First-principles data

We ran SevenNet-0+D3(BJ) (machine-learned potential) on ThCdNAs in R-3m (+1.5% uniaxial strain along [11-20]) (remark: without LO-TO splitting) and found that its ω<sub>max</sub>(Γ) is 553 cm⁻¹. When W2IrPt in P4/mmm is calculated with PBEsol, the B<sub>0</sub> is 349 GPa.